{"compound": "amorphous-phase InGaZnO₄", "system": "O atom (bonded to 2 Ga and 2 Zn at 1.89 to 2.29 Å), defect-free, quenched sample 5", "method": "HSE06 on r²SCAN geometries", "remark": "such values missed their lab check; a learned potential made the glass", "nuclear quadrupole coupling constant C_Q of ¹⁷O [MHz]": -1.69}
{"compound": "amorphous SiO₂ bearing 4.1 OH groups per square nanometer", "system": "C atom (bonded to 3 H and Al; C-Al 2.01 Å) of intact adsorbed AlMe3, coverage 0.69 per nm²", "method": "r²SCAN+rVV10", "remark": "one small patch, and a learned potential made the glass; the surface is metastable, as it has a lower form; at best metastable, as a reacted form is lower", "d_C-H [Å]": 1.10, "height along the surface normal, measured from the adsorbate-free slab's topmost heavy atom [Å]": 1.6}
{"compound": "SH⁺ + As(SH) + 2e⁻ fragmentation channel of gas-phase As(SH)₂ under electron impact", "method": "B2GP-PLYP-D3(BJ)//ωB97X-D3(BJ)", "remark": "not checked against measurements", "thermochemical reaction threshold ΔE(0 K) [eV]": 12.80}
{"compound": "In segregant at the Ti-terminated Cu(111)/TiN(111) coincidence interface", "system": "one solute atom per 0.66 nm², matched at 4:3 surface cells, rotated by 30°, TiN strained by -2.4% and -2.4%", "method": "r2SCAN", "remark": "this method missed its lab check; an idealized interface, with no sites tried inside the TiN; the conductor would break within itself first", "solute-induced change in the work of separation per solute atom in the Rice-Wang model, solute on the TiN side after fracture (negative = embrittling) [eV]": -0.78, "change in work of separation per unit area, solute on the TiN fracture surface [J/m^2]": -0.19}
{"compound": "amorphous In-Zn-O with In:Zn = 1:5", "system": "In atom (with a share of the trapped electrons; neighbours O at 2.09, 2.19 and 2.22 Å; nearest metal Zn at 2.75 Å; 2.31 Å from the defect) at interstitial H (charge -1; as a hydroxyl; nearest metals In at 2.3 Å, Zn at 2.4 Å, Zn at 2.5 Å, Zn at 2.5 Å and Zn at 2.6 Å)", "method": "LAK on r²SCAN geometries", "remark": "such values missed their lab check, which had only other elements; a learned potential made the glass; metals trap two of the electrons, and in HSE06 such forms are almost never as stable as charge +1", "QCC C_Q for In-115 [MHz]": -315, "η (EFG)": 0.21}
{"compound": "gaseous AlMe2(StBu)", "system": "name: (tert-butanethiolato)dimethylaluminium", "method": "binary-encounter-Bethe (BEB) theory on Hartree-Fock orbitals with an ωB97M-V threshold", "remark": "not checked against measurements", "ionization rate constant K_iz for Maxwellian electrons at T_e = 2 eV [m³/s]": 6.5e-16, "ionization rate constant K_iz for Maxwellian electrons at T_e = 3 eV [m³/s]": 5e-15, "ionization rate constant K_iz for Maxwellian electrons at T_e = 5 eV [m³/s]": 3.2e-14, "ionization rate constant K_iz for Maxwellian electrons at T_e = 10 eV [m³/s]": 1.6e-13}
{"compound": "reaction SiH3SiH* → SiH3* + SiH* on Si/Ti-terminated C54-TiSi2(131) (axes a < b < c)", "method": "rev-vdW-DF2", "remark": "this method missed its lab check; an adsorbate has partly split", "activation energy (E_a) relative to the adsorbed reactant state [eV]": 0.08}
{"compound": "amorphous In-Zn-O with In:Zn = 1:3", "system": "O atom (of a hydroxyl; neighbours Zn at 2.05 Å (which has 4 O), Zn at 2.06 Å (4 O), Zn at 2.08 Å (5 O); H at 0.985 Å; 0.98 Å from the defect) at interstitial H (charge +1; as a hydroxyl; nearest metals Zn at 2.5 Å, Zn at 2.5 Å, Zn at 2.6 Å, Zn at 2.6 Å and Zn at 2.6 Å), 1 eV broadening, energy scale calibrated to ZnO's measured peak", "method": "r²SCAN with half a core hole", "remark": "not checked against measurements; a learned potential made the glass; includes a lasting rearrangement of the glass", "oxygen K-edge photoabsorption cross section at peak 1 of 3 [Mb]": 1.03, "O K-edge XAS intensity at the top of peak 2 of 3 (as a cross section) [Mb]": 1.60, "photoabsorption cross-section σ at the 3rd of 3 O K-edge peaks [Mb]": 0.72}